Au-doped Σ9 (221)[1-10] symmetric tilt grain boundary of fcc Cu (one solute atom per 0.77 nm²) was studied in r2SCAN meta-GGA (remark: not checked against measurements), where its E_seg^FS (substitutional site in bulk Cu → as-cleaved surface site, negative = bound) equals -0.55 eV.